Calculated properties

Within r2SCAN+rVV10, trigonal PdRh2Te6 [P-31m] is found to have a real part of the dielectric function at 633 nm of -3.9 and an imaginary part of the dielectric function at 633 nm of 24.
Within r2SCAN+rVV10, monoclinic CsRb2TlBr4 [P2/m] is found to have an elastic constant C44 of 13.4 GPa, an elastic constant C55 of 13.7 GPa, an elastic constant C66 of 8.1 GPa, an elastic constant C15 of -7.6 GPa, an elastic constant C25 of 7.6 GPa and an elastic constant C35 of 0.0 GPa.
X2-erbium oxyorthosilicate was studied in r2SCAN shifted to the HSE06 gap (remark: 4f levels left out), where its direct absorption edge (α = 1 μm⁻¹) equals 6.66 eV, its calculated excess of the optical onset over the energy gap equals 0.21 eV, its direct absorption edge (α = 10 μm⁻¹) equals 7.53 eV, its absorption coefficient at 589 nm from direct transitions equals 0.00 per μm and its ideal solar cell efficiency for a 0.5 μm thick absorber with direct absorption only equals 0.0 %.
Within r2SCAN shifted to the HSE06 gap, orthorhombic Ba2YCu3O6F [Pmmm] is found to have a refractive index n along [100] at λ = 589 nm of 2.49, a nb(589 nm) of 2.90 and a nc(589 nm) of 2.29.
Within r²SCAN, cubic Li4MnH6 [Im-3m] is found to have an average Bader volume of Li of 3.8 Å^3, an average Bader volume of Mn of 12.1 Å^3 and an average Bader volume of H of 12.1 Å^3.
Within r2SCAN+rVV10, AgInBi2 [P4/mmm] is found to have an average Bader volume of Ag of 20.4 Å^3, an average Bader volume of In of 26.9 Å^3 and an average Bader volume of Bi of 29.4 Å^3.
Within HSE, CaP2N4 [Cc] is found to have a calculated band gap of 5.00 eV.
tetragonal CoAgZn2 [P4/mmm] was studied in r²SCAN (remark: With all its spins parallel, the crystal lies 89 meV per spin above this order in r2SCAN, which is far less than in the model. So its spins don't follow the model, and none of these values can be relied on), where its mean Co spin moment together with the spin it induces in its surroundings equals 1.34 μ_B.
tetragonal Sc3Te [P4/mmm] was studied in r²SCAN, where its reflectance at 450 nm equals 38 %, its reflectance at 550 nm equals 37 %, its reflectance at 633 nm equals 39 % and its reflectance at 650 nm equals 40 %.
The 99Ru Mössbauer resonance in K2NiF4-type Ba2RuO4 was studied in r²SCAN, where its Ru Mössbauer isomer shift with respect to ruthenium metal equals -0.36 mm/s, its eQV_zz(Ru) equals -0.47 mm/s, its Vzz(Ru) equals -6.10 ×10²¹ V/m² and its ηQ(Ru) equals 0.00.
Within r2SCAN+rVV10, C14H15NO4 [C2/c] is found to have a conduction-band effective mass of 3.60 m₀.
Within r²SCAN, orthorhombic PbIn2S4 [Pnma] is found to have a calculated lowest direct bandgap of 2.07 eV and a calculated band gap including spin-orbit coupling of 1.61 eV.